Simulation summary

Formula & Case & Functional & Remark & Fragmentation energy at 0 K [eV] \\
\hline
gas-phase dissociation HfF4(PH3)⁻ → HfF3(PH3)⁻ (as loosely held pieces) + F & - & ωB97M-V//ωB97X-D3(BJ) & not checked against measurements & 6.13 \\
the gas-phase dissociation acnac⁺ (rearranged) → CH3C(O)CHC(CH3)N⁺ (rearranged) + CH3 & parent molecule: the neutral radical of the 4-methylamino-3-penten-2-onato ligand & ωB97M-V//ωB97X-D3(BJ) & not checked against measurements & 2.72 \\
gas-phase dissociation SeH(OEt)⁻ → Se(OEt)⁻ + H & - & ωB97M-V//ωB97X-D3(BJ) & not checked against measurements & 1.68 \\
N$_{2}$ elimination from gaseous AgCl(N$_{2}$)⁺ yielding AgCl⁺ & - & ωB97M-V//ωB97X-D3(BJ) & not checked against measurements & 0.61 \\
Nb⁺ + H dissociation channel of isolated NbH⁺ & - & ωB97M-V//ωB97X-D3(BJ) & not checked against measurements; an atom's spin-orbit lowering may be too small & 2.33 \\
gas-phase dissociation Ga(EtCp)Me2⁺ (rearranged) → Ga(EtCp)Me⁺ + CH3 & - & ωB97M-V//ωB97X-D3(BJ) & not checked against measurements & 0.96 \\
the gas-phase dissociation HfCl(NH3)⁺ → HfCl + NH3⁺ & - & ωB97M-V//ωB97X-D3(BJ) & not checked against measurements; spin-contaminated & 5.38 \\
gas-phase dissociation InMe2(SH)⁺ → InMe(SH)⁺ + CH3 & - & ωB97M-V//ωB97X-D3(BJ) & not checked against measurements & 0.62 \\